First-principles data

Task: estimate the r²SCAN+D3(BJ)-ATM result for A15 V3Sn [Pm-3n, cubic].
Answer: mean density of states in a window of roughly ±0.4 eV centred on E_F 1.266 states/eV per atom

Task: estimate the HSE06+D3(BJ) result for V substituting for Zr (next to 4 S and 2 Te) in Hf2Zr2S7Te [Pm] (1 in 4).
Answer: mean density of states in a window of roughly ±0.4 eV centred on E_F 0.071 states/eV per atom, spin polarization around the Fermi energy 28.21 %, total magnetic moment per cell 1.691 μB and maximum local spin moment 1.750 μB

Task: estimate the r²SCAN-L result for a neutral S-on-Cu antisite in MgCuSnS4 [Imma] (28-atom cell) (remark: doubtful: the cell, or its vacuum, may be too small for this result).
Answer: mean density of states in a window of roughly ±0.4 eV centred on E_F 0.442 states/eV per atom

Task: estimate the WC result for a neutral aluminum monovacancy (V_Al) (site 5 of 5) in In3Al5P6Sb2 [Cm, monoclinic] (48-atom supercell).
Answer: mean density of states in a window of roughly ±0.4 eV centred on E_F 0.189 states/eV per atom

Q: What does optB88-vdW give for SrLaAs2O8 [I-4]?
A: The mean density of states in a window of roughly ±0.4 eV centred on E_F is 0.762 states/eV per atom.

Q: What does PBEsol give for a neutral nitrogen monovacancy (V_N) (site 1 of 3) in Ta3W2N5 [P-6m2, hexagonal] (40-atom supercell)?
A: The mean density of states in a window of roughly ±0.4 eV centred on E_F is 0.296 states/eV per atom.

Task: estimate the TM result for TiPd [P4/mmm, tetragonal].
Answer: mean density of states in a window of roughly ±0.4 eV centred on E_F 1.173 states/eV per atom

Q: What does r²SCAN+SOC give for Ca2MgPd3As4 [P-4m2]?
A: The mean density of states in a window of roughly ±0.4 eV centred on E_F is 0.348 states/eV per atom.

Q: What does r²SCAN+SOC give for Zr substituting for W in W3Ru [Pm-3n] (1 in 24)?
A: The mean density of states in a window of roughly ±0.4 eV centred on E_F is 0.882 states/eV per atom.

Task: estimate the LDA result for a silver atom occupying a gold lattice site (Ag_Au) in AuCu2 [P6_3/mmc, hexagonal] (Ag doping level: 25%).
Answer: mean density of states in a window of roughly ±0.4 eV centred on E_F 0.295 states/eV per atom

Task: estimate the PBEsol result for a neutral nitrogen interstitial (N_i) in Cr7Se8 [C2/m, monoclinic] (30-atom supercell).
Answer: mean density of states in a window of roughly ±0.4 eV centred on E_F 0.572 states/eV per atom, spin polarization around the Fermi energy 6.05 %, total magnetic moment per cell 7.701 μB and maximum local spin moment 3.075 μB

Task: estimate the r²SCAN+rVV10+SOC result for a nitrogen atom occupying a selenium lattice site (N_Se) in Zr5Sb3Se [P6_3/mcm, hexagonal] (site fraction 1/4).
Answer: mean density of states in a window of roughly ±0.4 eV centred on E_F 0.521 states/eV per atom

Task: estimate the SOGGA11 result for a zinc atom occupying a cobalt lattice site (Zn_Co) in ScNbCo4 [F-43m, cubic] (site fraction 1/16).
Answer: mean density of states in a window of roughly ±0.4 eV centred on E_F 1.312 states/eV per atom

Q: What does SG4 give for a neutral indium monovacancy (V_In) (next to 6 Ag and 6 In) in Au3Ag7In2 [P3m1, trigonal] (48-atom supercell)?
A: The mean density of states in a window of roughly ±0.4 eV centred on E_F is 0.304 states/eV per atom.

Q: What does r2SCAN give for an oxygen atom occupying a nitrogen lattice site (O_N) (next to 6 Mo) in TiMo3N4 [P6_3/mmc, hexagonal] (site fraction 1/16)?
A: The mean density of states in a window of roughly ±0.4 eV centred on E_F is 0.462 states/eV per atom.

Q: What does r2SCAN give for a neutral silicon monovacancy (V_Si) (12-fold site) in Mn6B2Si [Immm, orthorhombic] (36-atom supercell)?
A: The mean density of states in a window of roughly ±0.4 eV centred on E_F is 0.704 states/eV per atom, the spin polarization around the Fermi energy is 23.00 %, the total magnetic moment per cell is 39.95 μB and the maximum local spin moment is 2.173 μB.